[DFT-LDA] CoFe3Rh4Sc4 [P2/m, monoclinic]: calculated band gap = 0.00 eV
[MACE-MPA-0 (machine-learned potential)] ilmenite-type lithium metaniobate, neutral V_Nb, pure-element reservoirs, 40-atom supercell: formation energy = 13.15 eV
[r2SCAN meta-GGA] Ca3Cl2Cu2O4 (101) [I4/mmm, tetragonal], 7.6-Å-thick slab: density of states within about 0.2 eV of the Fermi level = 0.367 states/eV per atom
[DFT-LDA] LuMg3, (111)-oriented slab, ~10 Å thick: work function = 3.74 eV
[r2SCAN+SOC] Ge6NbTa2 (001) [C222, orthorhombic], 13.6-Å-thick slab (remark: doubtful: it includes the strain energy of another functional's geometry): surface energy = 1.89 J/m²
[GGA-PBE] HfS8Sn2Ti [C2/m, monoclinic], neutral Hf_Sn, cell size N_atoms = 24: mean outward shift of the defect site's first shell of neighbours = -0.033 Å, largest shift of a host atom = 0.131 Å
[GGA-PBEsol] Au3Cu, (111)-oriented slab, ≈9 Å thick, Au → Mg substitution at the outermost Au sites (remark: doubtful): density of states within about 0.2 eV of the Fermi level = 0.394 states/eV per atom
[SevenNet-0 (machine-learned potential)] 3R-calcium disilicide (10-11) [R-3m, rhombohedral], 12.9-Å-thick slab: surface energy = 0.71 J/m²
[PBEsol+U] copper chromium disulfide [R3m, rhombohedral], neutral H_i, cell size N_atoms = 28: net spin moment of the cell = 21.99 μB, largest spin moment on one atom = 2.915 μB
[PET-OMat-S (machine-learned potential)] In3PSb2 [Imm2, orthorhombic]: formation energy = -0.13 eV per atom
[PBE+D3] Bi2Sb4Se2Te7 [Cm], sheet, 2 layers (remark: doubtful): ionization energy = 4.88 eV
[PBE0@PBE] hafnium zirconate (010) [P21/m, monoclinic], 5.4-Å-thick slab: calculated band gap = 6.29 eV
[rev-vdW-DF2] HfNbO8Ti2 [P422, tetragonal] (remark: doubtful: a missing or small moment may come from starting with too little spin, or none): density of states within about 0.4 eV of the Fermi level = 0.376 states/eV per atom, spin polarisation near the Fermi level = 26.06 %, largest spin moment on one atom = 0.176 μB
[B3LYP] beta-tritin tetranitride [P63/m, hexagonal]: calculated band gap = 1.74 eV; vs experiment: Sn3N4 (γ, spinel, Fd-3m): band gap 1.55 eV
[HSE06@PBE] Cd2SeTe [P3m1], (11-20) surface, 8.9 Å film: ionization energy = 6.04 eV
[PBEsol+D3(BJ)] AsO6Sb3 [P21, monoclinic]: hole mass (harmonic mean over directions) = 1.392 m_e